Simulation summary

spinel ZnGa2O4 (space group Fd-3m), (100) surface | r2SCAN | semilocal electron affinity: 3.62 eV | semilocal ionisation energy: 6.85 eV
Mg2Cd2Te3Se (space group C2) | r2SCAN+rVV10 | density: 4.73 g/cm³ | energy above competing phases: 41 meV/atom | cohesive energy: 2.89 eV/atom